Calculations on gaseous SnCl(OMe) (name: chloro(methoxo)tin) with ωB97X-D3(BJ) yield a Hirshfeld charge on the Sn atom of 0.52 e, a Hirshfeld charge on the Cl atom of -0.26 e and a Hirshfeld charge on the methoxo ligand of -0.26 e. Calculations on gaseous SnMe3F⁺ (doublet, cation of: fluorotrimethyltin) with ωB97X-D3(BJ) yield a Hirshfeld charge on the Sn atom of 0.79 e, a least positive Hirshfeld charge on one methyl ligand of 0.09 e, a most positive Hirshfeld charge on one methyl ligand of 0.31 e, a Hirshfeld charge on the F atom of -0.27 e, a Hirshfeld spin population on the Sn atom of 0.16 and a lowest Hirshfeld spin population on one methyl ligand of 0.05. With ωB97X-D3(BJ), we obtain for gaseous Sn(OH)3⁻ (singlet, anion of: trihydroxotin) a Hirshfeld charge on the Sn atom of 0.17 e and a Hirshfeld charge on each hydroxo ligand of -0.39 e. With ωB97X-D3(BJ), we obtain for gaseous SnH2(tBu)⁻ (singlet, anion of: (tert-butyl)dihydridotin) a Hirshfeld charge on the Sn atom of -0.22 e, a Hirshfeld charge on each lone H on the central Sn of -0.18 e and a Hirshfeld charge on the tert-butyl ligand of -0.41 e. With ωB97X-D3(BJ), we obtain for gaseous Sn(NMe2)4⁻ (doublet, anion of: tetrakis(dimethylamido)tin (TDMASn)) a Hirshfeld charge on the Sn atom of 0.46 e, a least positive Hirshfeld charge on one dimethylamido ligand of -0.37 e, a most positive Hirshfeld charge on one dimethylamido ligand of -0.34 e, a Hirshfeld spin population on the Sn atom of 0.42, a lowest Hirshfeld spin population on one dimethylamido ligand of 0.02 and a highest Hirshfeld spin population on one dimethylamido ligand of 0.27. Calculations on gaseous Sn(tBu)(NMe2)⁻ (doublet, anion of: (tert-butyl)(dimethylamido)tin) with ωB97X-D3(BJ) yield a Hirshfeld charge on the Sn atom of -0.15 e, a Hirshfeld charge on the tert-butyl ligand of -0.41 e, a Hirshfeld charge on the dimethylamido ligand of -0.44 e, a Hirshfeld spin population on the Sn atom of 0.80, a Hirshfeld spin population on the tert-butyl ligand of 0.11 and a Hirshfeld spin population on the dimethylamido ligand of 0.09. Calculations on gaseous SnCl(NH2)3 (name: triamidochlorotin) with ωB97X-D3(BJ) yield a Hirshfeld charge on the Sn atom of 0.67 e, a Hirshfeld charge on the Cl atom of -0.25 e and a Hirshfeld charge on each amido ligand of -0.14 e. With ωB97X-D3(BJ), we obtain for gaseous SnMe3Cl⁻ (doublet, anion of: chlorotrimethyltin) a Hirshfeld charge on the Sn atom of 0.27 e, a least positive Hirshfeld charge on one methyl ligand of -0.27 e, a most positive Hirshfeld charge on one methyl ligand of -0.23 e, a Hirshfeld charge on the Cl atom of -0.52 e, a Hirshfeld spin population on the Sn atom of 0.57 and a lowest Hirshfeld spin population on one methyl ligand of 0.04. With ωB97X-D3(BJ), we obtain for gaseous SnH⁺ (singlet, cation of: tin monohydride) a Hirshfeld charge on the Sn atom of 1.06 e and a Hirshfeld charge on the H atom of -0.06 e. Calculations on gaseous SnF4(NCMe) (name: (acetonitrile)tetrafluorotin) with ωB97X-D3(BJ) yield a Hirshfeld charge on the Sn atom of 0.85 e, a Hirshfeld charge on each F atom of -0.28 e and a Hirshfeld charge on the acetonitrile ligand of 0.28 e. With ωB97X-D3(BJ), we obtain for gaseous SnF4(py)⁺ (doublet, in loosely held pieces, cation of: tetrafluoro(pyridine)tin) a Hirshfeld charge on the Sn atom of 1.00 e, a least positive Hirshfeld charge on one F atom of -0.25 e, a most positive Hirshfeld charge on one F atom of -0.22 e, a Hirshfeld spin population on the Sn atom of 0.01, a lowest Hirshfeld spin population on one F atom of 0.00 and a highest Hirshfeld spin population on one F atom of 0.01. With ωB97X-D3(BJ), we obtain for gaseous SnCl3(NEtMe)⁺ (doublet, cation of: trichloro(ethylmethylamido)tin) (remark: the ion is at best metastable) a Hirshfeld charge on the Sn atom of 0.65 e, a Hirshfeld charge on each Cl atom of -0.07 e, a Hirshfeld charge on the ethylmethylamido ligand of 0.55 e, a Hirshfeld spin population on the Sn atom of 0.03, a Hirshfeld spin population on each Cl atom of 0.01 and a Hirshfeld spin population on the ethylmethylamido ligand of 0.97. With ωB97X-D3(BJ), we obtain for gaseous SnF3I⁺ (doublet, cation of: trifluoroiodotin) a Hirshfeld charge on the Sn atom of 0.96 e, a Hirshfeld charge on each F atom of -0.20 e, a Hirshfeld charge on the I atom of 0.63 e, a Hirshfeld spin population on the Sn atom of 0.03, a Hirshfeld spin population on each F atom of 0.01 and a Hirshfeld spin population on the I atom of 0.97. With ωB97X-D3(BJ), we obtain for gaseous SnCl3(NMe2)⁻ (doublet, anion of: trichloro(dimethylamido)tin) a Hirshfeld charge on the Sn atom of 0.40 e, a Hirshfeld charge on each Cl atom of -0.35 e, a Hirshfeld charge on the dimethylamido ligand of -0.33 e, a Hirshfeld spin population on the Sn atom of 0.44, a lowest Hirshfeld spin population on one Cl atom of 0.13 and a highest Hirshfeld spin population on one Cl atom of 0.19. Calculations on gaseous SnMe2Cl2⁺ (doublet, cation of: dichlorodimethyltin) with ωB97X-D3(BJ) yield a Hirshfeld charge on the Sn atom of 0.69 e, a least positive Hirshfeld charge on one methyl ligand of 0.12 e, a most positive Hirshfeld charge on one methyl ligand of 0.30 e, a Hirshfeld charge on each Cl atom of -0.06 e, a Hirshfeld spin population on the Sn atom of 0.14 and a lowest Hirshfeld spin population on one methyl ligand of 0.07. With ωB97X-D3(BJ), we obtain for gaseous SnMe3(CF3) (name: trimethyl(trifluoromethyl)tin) a Hirshfeld charge on the Sn atom of 0.51 e, a Hirshfeld charge on each methyl ligand of -0.09 e and a Hirshfeld charge on the trifluoromethyl ligand of -0.22 e.